Calculated properties

When the (001) surface plane of CuNbRh₂ (space group #123) (top layer 2 Rh, then NbCu) is calculated with r²SCAN, the work function φ is 4.69 eV.
We ran r²SCAN with HSE06 band edges on the point defect Cu_Hg in aktashite (As₄Cu₆Hg₃S₁₂) and found that its (-/0) acceptor level above the valence band is 0.04 eV and its (-/0) acceptor level below the conduction band is 1.21 eV.
We ran r²SCAN with HSE06 band edges on O vacancy in Mg2GeO4 (space group Fd-3m) (remark: further charges may be stable) and found that its (+/2+) double donor level above the valence band is 2.12 eV, its (+/2+) double donor level below the conduction band is 3.10 eV, its (0/+) donor level above the valence band is 2.55 eV and its (0/+) donor level below the conduction band is 2.67 eV.
When Cl on O's site in cubic Y2O3 (space group Ia-3) is calculated with HSE06 (remark: further charges may be stable), the E_ZPL (hole capture, initial charge 0) is 4.87 eV, the dFC (hole capture, initial charge state 0) is 1.20 eV, the mean phonon energy Eph for capture of a hole by the 0 charge state is 52 meV, the lower limit on the Huang–Rhys factor for hole capture by a center of charge 0 is 23.2, the classical barrier for nonradiative hole capture in charge state 0 is 2.82 eV and the luminescence peak if a centre of charge 0 captures a hole radiatively is 3.68 eV.
We ran HSE06 on a random alloy of Sr0.938Ni0.062O (space group Fm-3m) and found that its computed energy band gap is 4.13 eV.
When BiNi₂Te₃ (space group #12) is calculated with r²SCAN+rVV10, the d_interlayer (bulk) is 5.46 Å and the shortest distance between atoms in adjacent layers is 3.49 Å.
We ran HSE06 on Si on Ga's site next to interstitial H in CuAu-I ordered InGaAs2 (space group P-4m2) (an ordered alloy) (remark: Si_Ga–H_i(+2) can rearrange into a lower defect) and found that its (0/2+) transition level above the valence band is 0.28 eV and its (0/2+) transition level below the conduction band is 0.35 eV.
We ran r²SCAN on the (011) surface of Nb6Sn5 (space group Immm) (ending in Nb over Sn) and found that its work function φ is 4.17 eV.
When the (112̄) surface plane of GeO₅ScY (space group #15) (top layer O, then O and O) is calculated with r²SCAN, the surface energy per unit area is 0.78 J m-2.
We ran HSE06 on the (0001) surface plane of Mg₃Sb₂ (magnesium antimonide) (space group #164) (top layer Mg, then Sb, from the bulk band edges) and found that its conduction band minimum below the vacuum level is 2.94 eV. Experimentally, Mg3Sb2 (P-3m1) has an electron affinity of 3 eV.
When As₃Ge₂Si (space group #12) is calculated with r²SCAN+rVV10, the E_exfol is 18.1 meV/Å², the exfoliation energy E_exf is 62 meV/atom, the ionisation energy I of the free-standing layer is 5.59 eV and the electron affinity (EA) of a single layer is 3.85 eV.
We ran r²SCAN on the (011̄1) surface plane of langasite-type Ge₂La₃O₁₄SbZn₃ (top layer La, then 2 O, from the bulk band edges) and found that its VBM depth below vacuum is 5.15 eV.
We ran r²SCAN on the (110) surface plane of B2 GaRh (space group #221) (top layer GaRh, then GaRh) and found that its isotropic surface stress f (tensile positive) is 4.6 N/m.
We ran r²SCAN on the (112) surface plane of ordered BaIn₀.₅Ga₁.₅Al₂ (space group #115) (top layer GaAl, then Ba₂InGaAl₂) and found that its surface energy per unit area is 0.72 J m-2.
We ran r²SCAN with HSE06 band edges on the point defect Laᵢ in LaO₆Y₃ (space group #5) and found that its number of unpaired electrons per defect of charge +3 is 0.00, its number of unpaired electrons per defect of charge +2 is 1, its number of unpaired electrons per defect of charge +1 is 2 and its number of unpaired electrons per defect of charge -1 is 4.
When the (001) surface of CoTi2S4 (space group C2/m) (ending in S over Ti) is calculated with r²SCAN, the outward relaxation of surface S atoms relative to the slab center is 0.09 Å.
We ran r²SCAN on the (110) surface plane of C₂NZr₈ (space group #12) (top layer Zr, then Zr and Zr) and found that its work function φ is 3.25 eV.
We ran r²SCAN with HSE06 band edges on the point defect Vac_F in cubic aluminum fluoride (remark: The perfect crystal gains by a distortion that a defect or a carrier set off in another calculation, so it is probably unstable at 0 K, and these numbers are for the undistorted form) and found that its (0/+) donor level above the valence band is 6.98 eV, its (0/+) donor level below the conduction band is 3.14 eV, its (-/0) acceptor level above the valence band is 7.70 eV and its (-/0) acceptor level below the conduction band is 2.41 eV.
We ran HSE06 on the point defect Se_As in As₂BK₃ (space group #15) (remark: further charges may be stable) and found that its (0/+) donor level above the valence band is 1.49 eV, its (0/+) donor level below the conduction band is 0.62 eV, its (-/0) acceptor level above the valence band is 2.10 eV and its (-/0) acceptor level below the conduction band is 0.00 eV.
When the (0001) surface of Ca9Bi3N2 (space group P-3m1) (ending in Bi over 3 Ca) is calculated with r²SCAN+rVV10, the work function φ is 3.47 eV.
When the point defect Vac_P in ordered In₀.₅Al₀.₅P (space group #122) is calculated with r²SCAN with HSE06 band edges (remark: further charges may be stable), the 300 K emission peak width (FWHM) for capture of a VBM hole by the -1 charge state is 0.37 eV.
When the point defect Vac_Ag in ordered AgGaSe₀.₅S₁.₅ (space group #5) (under the most favorable growth conditions for the defect) is calculated with r²SCAN with HSE06 band edges, the formation energy E_f of the defect with charge 0 for a Fermi level at the top of the valence band is 1.02 eV and the formation energy E_f of the defect with charge -1 for a Fermi level at the top of the valence band is 1.10 eV.
We ran HSE06 on the point defect W_Si in sinoite (disilicon dinitride oxide) and found that its (+/2+) double donor level above the valence band is 1.42 eV, its (+/2+) double donor level below the conduction band is 5.17 eV, its (0/+) donor level above the valence band is 2.91 eV, its (0/+) donor level below the conduction band is 3.68 eV, its (-/0) acceptor level above the valence band is 4.99 eV and its (-/0) acceptor level below the conduction band is 1.60 eV.
We ran r²SCAN+rVV10 on the (100) surface of Ba3TiS5 (space group I4/mcm) (ending in Ba over 2 S) and found that its computed band gap energy at the crystal face is 1.65 eV.